Computed values

Within optB88-vdW//rev-vdW-DF2, splitting of adsorbed cyclo[CH(SiI2)CHCHCHCH] into adsorbed Cp and adsorbed SiI2 on the Co/Si-terminated (100) facet of CoSi (remark: not checked against measurements; a bond is so stretched that an adsorbate may be little more than its pieces) is found to have a reaction energy for separately adsorbed reactants and products of 0.00 eV.
the reaction CH3CHCH* → CH3CCH* + H* on Si-terminated hexagonal MoSi2(10-11) was studied in r²SCAN+rVV10//rev-vdW-DF2 (remark: not checked against measurements), where its reaction energy for separately adsorbed reactants and products equals -0.28 eV.
Within optB88-vdW//rev-vdW-DF2, cyclo[CH(SiI)CHCHCHCH]* → cyclo[CH(Si)CHCHCHCH]* + I* on the Si-terminated (111) surface of CoSi2 (remark: not checked against measurements) is found to have a reaction energy for separately adsorbed reactants and products of -0.22 eV.
Cl ligand loss on Al/Ni-terminated NiAl(110) (Al(CH3CH(CH2)CH3)Cl2* → Al(CH3CH(CH2)CH3)Cl* + Cl*) was studied in optB88-vdW//rev-vdW-DF2 (remark: this method puts whole depositions too far uphill), where its reaction energy for separately adsorbed reactants and products equals 0.44 eV.
Within r²SCAN+rVV10, the reaction O-H* + CoCp2 → O-Co(C5H5)* + CpH (CoCp2 = bis(cyclopentadienyl)cobalt) on amorphous Al2O3 with 7.2 OH per nm² (1.11 nm² cell) (remark: not checked against measurements; one patch of a glass that a learned potential made; the slab has a lower form) is found to have a ΔE_rxn (separated reactants → adsorbed products) of -0.05 eV.
cyclo[CH(CH2CH3)CH2CH2CH2CH2CH2]* → cyclo[C(CH2CH3)CH2CH2CH2CH2CH2]* + H* on Mo(110) was studied in RPBE//rev-vdW-DF2 (remark: not checked against measurements), where its reaction energy for separately adsorbed reactants and products equals 0.34 eV.
Within RPBE//r²SCAN+rVV10, the etch step ClF3(g) → Cl (on 3 Rh) + 2 F (each on 1 Rh) + F (on 3 Rh) (ClF3 breaking its Cl-F bond) on clean (111) surface of rhodium (cell area 0.99 nm²) (remark: not checked against measurements; its electronic state is in doubt; r2SCAN+rVV10's magnetism here may be an artefact) is found to have a ΔE from the separated reactants to the product of -6.12 eV.
The reaction [C2H3O2]* + MoCl5 → Cl* + [C2H3O2]MoCl4* at a full inhibitor layer of acetic acid (bound by AcOH → C2H3O2* + ½ H2; 6.7 per nm²), less one molecule per cell, on bare Cu(111) (1.48 nm² cell) was studied in r²SCAN+rVV10 (remark: not checked against measurements), where its ΔE_rxn (separated reactants → adsorbed products) equals -2.20 eV.
Within r²SCAN+rVV10//rev-vdW-DF2, the reaction RuO(tmm)* → RuO* + tmm* on Ru(0001) (tmm: trimethylenemethane) (remark: this method puts whole depositions too far uphill) is found to have a reaction energy for separately adsorbed reactants and products of 0.16 eV.
the reaction W(cyclo[CCHCHCHCH])(Cp)* → W(Cp)* + cyclo[CCHCHCHCH]* on W(110) was studied in rev-vdW-DF2 (remark: this method puts whole depositions too far uphill), where its reaction energy for separately adsorbed reactants and products equals 0.56 eV.
the HfSi(210) surface reaction SiHCl* → SiCl* + H* (Si-terminated slab, cell edges b < c < a) was studied in r²SCAN+rVV10//rev-vdW-DF2 (remark: not checked against measurements), where its reaction energy for separately adsorbed reactants and products equals 0.30 eV.
SiH2Cl* -> SiH2* + Cl* on IrSi(011) with Si termination, in the b < a < c setting was studied in r²SCAN+rVV10//rev-vdW-DF2 (remark: not checked against measurements), where its reaction energy for separately adsorbed reactants and products equals -0.37 eV.
Within r²SCAN+rVV10//rev-vdW-DF2, the reaction Ni(dmap)* → Ni(CH3N(CH2)CH2CH(CH3)O)* + H* on Ni-terminated δ-Ni2Si(100) (axes b < a < c) (dmap: 1-dimethylamino-2-propoxide) (remark: this method puts whole depositions too far uphill) is found to have a reaction energy for separately adsorbed reactants and products of 0.47 eV.
Within optB88-vdW//rev-vdW-DF2, CCHCHC(a) → 2 CHC(a) over the Al/Ir-terminated IrAl(110) facet (remark: not checked against measurements) is found to have a reaction energy for separately adsorbed reactants and products of 0.69 eV.
Within RPBE//r²SCAN+rVV10, the reaction SnH3* → SnH* + H2(g) (elimination from an adsorbed fragment; the group's H leaves with one of its own H atoms) at two bonded surface atoms (Ge-SnH3 and Ge-H) on Ge(110) surface with all other surface sites capped by H (surface supercell of 1.36 nm²) (remark: not checked against measurements; the surface rearranged as it relaxed) is found to have an energy of reaction to the separated products of 0.13 eV, a ΔEr to the adsorbed product state, prior to desorption of 0.17 eV and a desorption energy of the gaseous product of -0.04 eV.
The reaction Si-O + HF → Si-F + H-O of one molecule with one Si-O bond in a-SiO2 (single reaction site picked for a low TS: breaking bond 1.63 Å, first shell of attacked Si 4 O, first shell of leaving O 2 Si, angle at leaving atom 125°) was studied in PBE0-D3(BJ) on r²SCAN+rVV10 geometries (remark: the same calculation in r2SCAN+rVV10 missed its lab check on reaction energies; a learned potential made the glass), where its reaction energy relative to the gas-phase molecule and the pristine glass (negative = exothermic) equals -0.79 eV.
The reaction Si-N + NH3 → Si-NH2 + H-N of one molecule with one Si-N bond in hydrogenated amorphous silicon carbonitride (SiCN:H) with 39% H (modelled as Si36N22C28H54) (lowest found in a search over such bonds) was studied in r²SCAN+rVV10 (remark: this method missed its lab check on reaction energies; the glass is a bond-switching model), where its reaction energy relative to the gas-phase molecule and the pristine glass (negative = exothermic) equals -1.19 eV.
SiI4(a) → SiI3(a) + I(a) on the Si-terminated (10-12) face of NbSi2 was studied in RPBE//rev-vdW-DF2 (remark: not checked against measurements), where its reaction energy for separately adsorbed reactants and products equals -1.37 eV.
Within rev-vdW-DF2//r²SCAN+rVV10, the reaction C2H2(g) → C2H2* (addition to dangling bonds; one C atom bonds to each site) at the two atoms of the upper terrace's last dimer (bare Si and bare Si) on otherwise H-covered Si(001)-2×1 with rebonded SB steps (4.73 nm² cell) (remark: not checked against measurements) is found to have a ΔE_rxn from the separated reactants to the product of -2.88 eV.
Within rev-vdW-DF2//r²SCAN+rVV10, the reaction O-H* + O-Hf(C5H5)(NMe2)2* → (O)2Hf(C5H5)(NMe2)* + HNMe2 (later ligand exchange; following O-H* + HfCp(NMe2)3 → O-Hf(C5H5)(NMe2)2* + HNMe2; the grafted Hf is bonded to one O and one OH of the surface) on a-HfO2 with 6.7 OH/nm² (surface supercell of 1.19 nm²) (remark: not checked against measurements; one patch of a glass that a learned potential made) is found to have an energy of reaction to the separated products of -0.52 eV and a ΔEr to the adsorbed product state, prior to desorption of -0.24 eV.
the reaction Al(N(CH3)2)2(Cp)* → Al(N(CH3)2)(Cp)* + N(CH3)2* on Al-terminated Al3Ta(110) was studied in RPBE//rev-vdW-DF2 (remark: this method puts whole depositions too far uphill), where its reaction energy for separately adsorbed reactants and products equals -0.38 eV.
The reaction Cl* + H* → HCl(g) (recombinative desorption) at the two atoms of one dimer (Si-Cl and Ge-H) on otherwise H-covered Si0.75Ge0.25(001)-2×1, strained to the lattice of Si (−1.0%) (2.36 nm² cell) was studied in HSE06-D3(BJ)//r²SCAN+rVV10 (remark: not checked against measurements; one random arrangement of the alloy), where its energy of reaction to the separated products equals 2.62 eV.
the reaction cyclo[C(CH2CH3)CH2CH2CHCH]* → EtCpH* + H* on Ru/Si-terminated CsCl-type RuSi(110) (EtCpH: 1-ethylcyclopentadiene) was studied in optB88-vdW//rev-vdW-DF2 (remark: not checked against measurements), where its reaction energy for separately adsorbed reactants and products equals 0.06 eV.
the reaction Ta(N(CH3)2)(NH3)* → Ta(N(CH3)2)(NH2)* + H* on N-terminated ε-TaN(10-11) was studied in rev-vdW-DF2 (remark: this method puts whole depositions too far uphill), where its reaction energy for separately adsorbed reactants and products equals -1.51 eV.